| Crystal | Space group | Case | Functional | Surface energy [J m-2] |
|---|---|---|---|---|
| AlCl₃ | C2/m | (112̄) surface | r²SCAN+rVV10 | 0.10 |